Ag15MoI2F12 (C2/m) by hybrid DFT (HSE06) -> theoretical smallest direct band-gap energy Eg,dir 1.01 eV
MnTeO5 (P21/c, monoclinic) by r2SCAN+U -> mass density 6.00 g/cm^3, energy relative to the most stable decomposition products 87 meV per atom
Co2SiP (P21/c), (101) surface, no spin by DFT (r2SCAN) -> work function Φ 5.02 eV
Mg8Hg4Ti8O11 (R-3m, rhombohedral) by DFT (r2SCAN) -> mass density 6.64 g/cm^3, energy relative to the most stable decomposition products 65 meV per atom, E_coh per atom 4.78 eV/atom, electronic density of states at the Fermi level N(EF) 0.16 per eV per atom
CaSnSe2 (I41/amd, tetragonal) by the study of doping limits (r2SCAN+rVV10, against HSE06's band edges) -> p-type pinning level E_pin − E_VBM -0.97 eV, n-type doping limit below the conduction band minimum 0.69 eV
Ba12H5I12F7 (P222, orthorhombic) by hybrid DFT (HSE06) -> theoretical bandgap energy 4.68 eV
CaSmAlGeO6 (Pc, monoclinic) by hybrid DFT (HSE06) (remark: 4f levels left out) -> theoretical bandgap energy 6.10 eV
Ba2ZrTiS6 (P21/c) by DFT (r2SCAN) -> optical dielectric constant calculated with r2SCAN 7.68
δ2-molybdenum mononitride, (20-21) face by DFT (r2SCAN) -> E_surf 2.22 J/m^2
CsGaS2-mC64 (C2/c, monoclinic) by DFT (r2SCAN) -> theoretical bandgap energy 3.10 eV
CaCdSn2As4 (I-4) by r2SCANh -> net magnetization 0.00 Bohr magnetons per atom
NaBi12AlTe21 (P3, trigonal) by r2SCAN+rVV10 -> net magnetization 0.00 Bohr magnetons per atom